DFT results

formula & space group & case & theory & remark & result & experiment \\
\hline
AlMn6Si & #123 & - & r²SCAN & - & average energy of a set of vacancies 1.68 eV & - \\
pyrochlore Ge2Lu2O7 & #227 & - & HSE & - & calculated VBM–CBM gap 5.30 eV & - \\
Pd3S & #63 & (112) face & RPBE & - & RPBE-calculated oxygen adsorption energy ΔE_O* 1.61 eV; RPBE-calculated carbon adsorption energy ΔE_C* 2.52 eV; difference in energy of adsorption (C minus O) at the GGA-RPBE level 0.909 eV & - \\
N2Ti3 & #167 & (11-20) face & r2SCAN+rVV10 & - & work function Φ 3.49 eV & - \\
one-dimensional long-period superstructure PdCu3 & P4/mmm & (110) surface & r²SCAN & - & specific surface energy 1.82 J m-2 & - \\
Co2MgNi2Y & #44 & - & r2SCAN+rVV10 & - & calculated VBM–CBM gap 0.00 eV & - \\
Si2ON2 & Cmc21 & - & HSE06 with spin-orbit coupling where it matters, at 300 K & - & electron density-of-states effective mass (HSE06) 0.47 m0 & - \\
Mo7Nb8O32Sb & #42 & - & HSE & - & formation enthalpy -2.24 eV per atom & - \\
CaO6PbTi2 & #38 & - & r2SCAN+U & - & cell volume per atom 12.8 A^3/atom & - \\
ZrSi & Fm-3m & no spin & r²SCAN & - & calculated VBM–CBM gap 0.00 eV & ZrSi (B27, Pnma): band gap 0 eV (metallic, no gap) \\
HgCrO4 & Cmcm & - & r²SCAN & - & formation enthalpy -1.32 eV per atom & - \\
Al2Mo3N & #213 & (111) face & r²SCAN & - & specific surface energy 2.03 J m-2 & - \\
MoTiZr & #74 & - & r²SCAN & - & elongation ratio of the Wulff shape 1; flatness of the crystal's equilibrium form 1.01; area fraction of the dominant facet family in the Wulff shape 32.6 %; Wulff-averaged surface energy 2.15 J m-2; energy of formation for a particle 5 nanometres in size 0.242 eV per atom; sphericity (Wulff construction) 0.97 & - \\
La6O12W & #148 & (0001) face & HSE06, as a correction to r2SCAN+rVV10 & - & ionisation potential at the HSE06 level 6.40 eV; E_vac − E_C (HSE06) 1.84 eV & - \\
In2OY5 & #62 & - & r²SCAN & the magnetic order is undecided & magnetic moment 0.13 μB per atom & - \\
Cu2S2Se2SnZn & #42 & - & r²SCAN & - & theoretical density 5.18 g/cm^3; energy above the lowest-energy combination of other phases 22 meV per atom; crystal binding energy relative to isolated atoms 3.44 eV per atom & - \\
B-O5Ta2 & #15 & Hf(i) & the study of a defect in DD-RSH-CAM (with r2SCAN's lattice and size correction) & - & deepest defect level from the nearest band edge (DD-RSH-CAM) 1.12 eV & - \\
KO6SrTa2 & #123 & - & GGA-PBEsol & - & theoretical density 7.58 g/cm^3; energy above the lowest-energy combination of other phases -2 meV per atom; D(E_F) 0.17 per eV per atom & - \\
In2Ni21P6 & #225 & - & r²SCAN & - & elastic shear modulus 61 GPa; elastic modulus (E) 165 GPa & - \\
TlNdTe2 & R-3m & neutral Tl vacancy & r2SCAN+rVV10 & 4f moments left out & change in net magnetic moment per vacancy 0.00 Bohr magnetons & - \\
CaF6Ni2 & #162 & - & r²SCAN & - & incompressibility 88 GPa & - \\
Br6Na2Re & #162 & - & HSE & - & calculated direct band gap 2.83 eV & - \\
TaW8 & #139 & (211) face & r2SCAN+rVV10 & - & specific surface energy 4.18 J m-2 & - \\
Li4Pd2Sn & P1 & - & r2SCAN+rVV10 & - & magnetic moment 0.00 μB per atom & - \\